Simulation summary

Crystal	Symmetry	System	Method	Surface energy per unit area [J/m²]
As24 Be1 Mg15 P8 Si15 Sn1	P1	(1̄ 2 2) surface plane	r2SCAN	0.77